Calculated properties

According to DFT-HSE06, an O vacancy near the interface of SiO2 on Si0.75Ge0.25(001) strained to Si (0.2 Å into the Si0.75Ge0.25 from interface 2, at a site bonded to 2 Si) (remark: one site in one model; one charge is only metastable; a charge may be bound only by the small cell; this method missed its lab check; includes rebonding) has a vertical level above valence band of Si0.75Ge0.25 (charge +2 to +1) of -0.04 eV, a relaxation energy after the vertical transition (charge +2 to +1) of 1.00 eV and a mass-weighted displacement ΔQ between the charge states (+2/+1) of 8.6 amu^½ Å.